DFT results

DD-PBE0 on HSE06 geometries gives zirconium at the silicon position complexed with zirconium at the silicon position in quartz (silicon(IV) oxide) (P3221, #154) (charge -1, spin 1/2, about C1 symmetry, nucleus: O with 1 Si at 1.58 Å and 1 Zr at 1.97 Å, 3.69 Å from the atom with the most spin) (remark: a lower, rearranged state exists) an isotropic part of the ¹⁷O hyperfine tensor of -19.7 MHz, a ¹⁷O anisotropic hfi parameter (A∥ − a)/2 of -3.36 MHz, a ¹⁷O NQCC of -3.03 MHz and a N↑ − N↓ in the atom's Voronoi cell of 0.065 electrons.
r2SCAN+rVV10 predicts that the etch step *GaCl + HCl(g) → *GaCl-Cl + H (on 1 As), where Cl is shared with In (HCl splitting its H-Cl bond; once the site has reacted with 1 HCl) on bare (110) surface of In0.5Ga0.5As (1.46 nm² slab model) (remark: the alloy is an ordered stand-in; charges from the smooth valence density) has an overall Bader (AIM) charge on the atoms of gas-phase origin with the products adsorbed on the surface of -0.81 e.
BEEF-vdW on rev-vdW-DF2 geometries predicts that an ordered monolayer of the alkyne C20H38 (R-C≡CH → RCC* + ½ H2, R = octadecyl) on unmodified aluminum (111) (areal density 4.84 nm⁻², 1-molecule supercell) (remark: not checked against measurements) has a bare-surface work function Φ0 of 4.32 eV.
r2SCAN+rVV10//rev-vdW-DF2 predicts that Si2H6* → SiH3SiH2* + H* over RuSi(110) in the CsCl structure type, Ru/Si-terminated, carrying 2.1 TMM/nm² (0.97 nm² cell, tmm: trimethylenemethane) (remark: not checked against measurements; an adsorbate has partly split; it may split as it lands; a bond is so stretched that an adsorbate may be little more than its pieces) has a reaction energy relative to isolated adsorbed species, without coadsorbate interactions of -0.10 eV.
RPBE//r2SCAN+rVV10 predicts that the reaction O-AlMeCl* + O3 → O-AlCl(OOOMe)* (oxidant's insertion; following O-H* + AlMe2Cl → O-AlMeCl* + CH4; the grafted Al is bonded to one O and two OH of the surface) on hydroxylated α-Al2O3(0001), with 15.3 bridging OH per nm² (1.37 nm² cell) (remark: not checked against measurements; a barrierless path may exist; a higher saddle may lie on the way; its electronic state is in doubt; one determinant describes ozone poorly; the saddle covers only a later part of the step) has an activation barrier relative to the start of the reaction pathway of 0.12 eV.
HSE06 on r2SCAN geometries gives GaAlAs2 (P-4m2) with Si on 3.12% of the As sites (6.8×10²⁰ cm⁻³) (ordered alloy, periodic array of neutral dopants, at the undoped r2SCAN lattice, no spin-orbit coupling) (remark: not checked against measurements) an E(lowest split CBM level, doped) − E_CBM(undoped) of 0.035 eV, a spectral weight of the lowest level of the split conduction band edge of 83 %, an E(2nd-lowest split CBM level, doped) − E_CBM(undoped) of 0.167 eV and a spectral weight of the second-lowest CBM-derived level of 13 %.
rev-vdW-DF2 predicts that the decomposition of Co(CO)3(NO)* to Co(CO)2(NO)* + CO* on C2H5-covered Al/Co-terminated CoAl(110) at 3.3 C2H5/nm² (lateral cell area: 0.91 nm²) (remark: this method missed its lab check on clean surfaces' barriers; the saddle has no imaginary mode on a rigid slab; further bonds break past the saddle) has an activation energy from the adsorbed reactant of 0.17 eV and an ETS relative to the gas-phase reactant of -2.91 eV.
B3LYP-D4/C-PCM gives the second transition state in the aqueous cleavage of the Si-Si bond of SiH(OH)-Si on an edge of a ten-atom cage cut from silicon and capped with H, as on a (100) face (a cluster model of silicon) by water (helped by H3PO4) (3 further explicit waters, etchant at 1 mol/L, associative path; at this point: Si-Si breaks) a Si(central)–Si(leaving) bond length of 3.499 Å and a magnitude of the imaginary frequency ν‡ of 38 1/cm.
TASK gives Si on Ga's site near the interface of SiO2 on the polar faces of GaN (3.3 Å into the GaN from interface 1, the Ga face, (0001), of GaN against SiO2) (remark: one site in one model; one charge is only metastable; the same calculation in HSE06 missed its lab check) an E(0/-1) − EV, with EV of GaN of 3.35 eV.
DFT-HSE06 gives a substitutional gold atom in diamond-cubic germanium (Fd-3m, #227) (at the measured lattice, charge 0, spin 1/2, about Cs symmetry, nucleus: Ge with 3 Ge at 2.43 to 2.48 Å and 1 Au at 2.48 Å, with the most spin, mean of 2 alike) (remark: sensitive to the k-mesh; rough, as it's sensitive to the k-mesh; the isotropic part lacks core polarization) a ⁷³Ge A-tensor principal component with the smallest absolute value of -31.5 MHz, a ⁷³Ge hyperfine principal value A2 (ordered by magnitude) of -32.1 MHz and a largest-magnitude principal value of the ⁷³Ge hyperfine tensor of -57.9 MHz.
transition-state theory with Eckart tunneling on ωB97M-V//ωB97X-D3(BJ) predicts that the vapor-phase ligand metathesis of HfF4 with SiCl4 giving HfClF3 and SiCl3F (remark: not checked against measurements; part of the path wasn't followed, so the barrier may be higher) has a base-10 logarithm of the high-pressure-limit probability of reaction per collision at 100 °C of -10.9, a base-10 logarithm of the high-pressure-limit probability of reaction per collision at 200 °C of -9.7, a base-10 logarithm of the high-pressure-limit probability of reaction per collision at 300 °C of -8.9 and a base-10 logarithm of the high-pressure-limit probability of reaction per collision at 400 °C of -8.3.
LAK on r2SCAN geometries predicts that a Zn atom (bonded to 4 O at 1.96 to 2.05 Å) in amorphous In-Ga-Zn oxide (In:Ga:Zn = 5:1:3) (defect-free, quenched sample 6) (remark: such values missed their lab check; a learned potential made the glass) has a C_Q(⁶⁷Zn) of -20.8 MHz.